Compound & Space group & Case & Theory & Result \\
\hline
hexagonal Pd2Ge & P-62m & +1% biaxial strain in the (0001) plane & SOGGA11 & mean density of states in a window of roughly ±0.2 eV centred on E$_F$ 0.259 states/eV per atom; energy relative to the unstrained structure 1.081 meV per atom; ⟨σ$_∥$⟩ (tension positive) 1.309 GPa \\
RhCuAl4 & R-3m & - & PBEsol & (ρλ)_ab 8.963 10⁻¹⁶ Ω m²; c-axis resistivity scaling figure of merit (ρ$_{0λ}$) 12.50 10⁻¹⁶ Ω m²; ν$_H$ 0.323; isotropic aggregate V$_P$ 6.103 km/s; aggregate shear-wave velocity V$_S$ 3.120 km/s; θ$_D$^el 412.1 K \\
Hf$_2$SnPtS$_8$ & C2/m & - & PBEsol & bulk modulus K 41 GPa \\
RuIr$_7$ & Fm$\bar{3}$m & - & PET-OMAD-S (machine-learned potential) & V/N 13.9 Å³ per atom \\
ZnAl$_2$SeTe$_3$ & P1 & -1.5% uniaxial strain along [001] & PBEsol & theoretical direct band gap 1.630 eV \\
NaCuMgSnSe$_4$ & I$\bar{4}$ & - & r2SCAN & effective mass of electrons 0.15 m0 \\
BeMn$_3$O$_6$ & R3 & - & TPSS & theoretical E$_{gap}$ 0.80 eV \\
Li$_4$HfPtO$_6$ & C2 & - & HSE06 & V/N 9.5 Å³ per atom \\
Y$_2$IrCuC & P4/mmm & - & PBEsol & mean density of states in a window of roughly ±0.2 eV centred on E$_F$ 0.311 states/eV per atom; G$_{VRH}$ 63.55 GPa; VRH Young's modulus 163.3 GPa; elastic stiffness coefficient c$_{11}$ 225.3 GPa; elastic stiffness coefficient c$_{12}$ 33.34 GPa; elastic stiffness coefficient c$_{13}$ 54.41 GPa \\
Cd$_2$GeSe$_4$ & I$\bar{4}$2m & - & PBEsol & effective mass of electrons 0.15 m0 \\
Be$_2$Ge$_2$P$_3$As & C2 & - & HSE06 & ΔE$_f$ -0.32 eV/atom \\
WGe2 & I4/mmm & -1% biaxial strain in the (001) plane & r2SCAN+rVV10 & mean density of states in a window of roughly ±0.2 eV centred on E$_F$ 0.212 states/eV per atom; average electron speed at the Fermi level 4.761 10⁵ m/s; energy relative to the unstrained structure 4.320 meV per atom; ⟨σ$_∥$⟩ (tension positive) -4.599 GPa \\